[Boltzmann equation in r2SCAN] Ga12HgCs4Sb6P4 in R-3, #148: relative coherence contribution to the lattice thermal conductivity at 300 K (BTE, r2SCAN) = 12.24 %, κL,max/κL,min at 300 K (r2SCAN, BTE) = 1.05, minimum over directions of the lattice thermal conductivity κl at 300 K from r2SCAN Boltzmann transport = 1.28 W m-1 K-1, mean relative phonon linewidth at 300 K (BTE, r2SCAN) = 1.16 %, Tr(κL)/3 at 300 K from DFT (r2SCAN) and the Boltzmann transport equation = 1.30 W m-1 K-1
[HSE06] Nb8TiZr7O24N8 in P1, #1: net magnetization = 0.00 μ_B/atom
[r2SCAN] PbAl2O4 in Ama2: mass density = 5.47 g/cm^3, decomposition energy ΔEd (compound minus competing phases) = 19 meV/atom, cohesive energy Ec = 5.75 eV atom⁻¹; vs expt.: PbAl2O4 (P21): density 5640 kg/m³
[HSE06] ordered Sn0.5Ge0.5O2 in P2/c, #13: calculated direct gap Eg^dir = 3.53 eV
[HSE06] Ba2SrAg3Cu3Si3Te12 in P1, temperature: 300: c-axis lattice thermal conductivity at 300 K from the Boltzmann transport equation with HSE06 = 0.38 W m-1 K-1
[r2SCAN] Na4Li8Sn3Sb (sodium lithium tin antimonide) in P6_3mc, #186: mean atomic volume = 21.7 Å³/atom
[HSE06] TlCuZrSe3 (thallium copper zirconium selenide) in Cmcm, #63: calculated band gap = 1.05 eV
[r2SCAN+rVV10] Sr3RhH4O in P4/mmm: net magnetization = 0.00 μ_B/atom
[r2SCAN, with independent particles] Ag5In2O6 (silver indium oxide) in P-31m, #162: k (film, λ = 365 nm) = 0.65, refractive index n of the film at 365 nm = 2.48
[r2SCAN] Sc2Y2Te2Se3S2 in P-1, #2: calculated band gap = 0.41 eV
[r2SCAN] NiSmBC in P4/nmm, #129: electrical resistivity of a square nanowire 8 nm wide at 300 K (r2SCAN) = 46.7 μΩ cm
[r2SCAN] Dy-Pt-Al compound DyPtAl in Pnma, #62, (100) facet: vacuum work function = 2.81 eV